Simulation summary

ZnGePAs [Cc]; GGA-PBEsol (remark: doubtful); orientationally averaged electronic relative permittivity ε_r,∞ 14.18; zero-frequency electronic refractive index (directional average) 3.766
InLa2 [I4/mmm]; GGA-PBEsol; density of states within about 0.2 eV of the Fermi energy 1.197 states/eV per atom; avg. Fermi velocity v_F 3.532 10⁵ m/s; directionally averaged bare plasma frequency 4.212 eV; ab-plane unscreened plasma frequency 4.520 eV; Drude plasma energy ħω_p along the c axis 3.517 eV; direction-averaged ρλ 11.12 10⁻¹⁶ Ω m²
orthorhombic HfTiN2 [Pmmn]; r²SCAN; average volume per atom 11 Å^3/atom
rhombohedral Ga2Al3P2Sb3 [R3m]; r²SCAN; lowest optical phonon frequency at Γ (imaginary shown as negative) 38.56 1/cm
trigonal Sn2TiS3Se3 [P3m1], at 1 GPa; HSE; computed bandgap 0.9 eV
orthorhombic Si4GeSn3 [Cmm2], (001) biaxial strain, ε = +1.5%; HSE; average volume per atom 26 Å^3/atom
monoclinic AsNO [Cc]; HSE; average volume per atom 15 Å^3/atom
γ-cuprous bromide; GGA-PBEsol; E_form -0.3 eV/atom; vs experimental value: formation enthalpy = -104.6 kJ/mol (sphalerite)
B20 cobalt monosilicide [P213], +2.4% strain along [110], no Poisson relaxation; r²SCAN; computed bandgap 0.0 eV
trigonal AlBNP [P3m1], -3% strain along [1-100], no Poisson relaxation; r²SCAN; mean NN distance 1.753 angstrom; shortest N–X distance (X in the first shell) 1.602 angstrom; d_max from N to its first coordination shell 1.602 angstrom
monoclinic Mg4Te3S [Cm]; GGA-PBEsol; lowest optical phonon frequency at Γ (imaginary shown as negative) 37.73 1/cm
zinc-blende CdSe [F-43m], +2.4% biaxial strain in the (110) plane; r²SCAN; computed smallest direct gap 0.820 eV; vs experimental value: unstrained CdSe (zincblende, F-43m): band gap = 1.7 eV (300 K)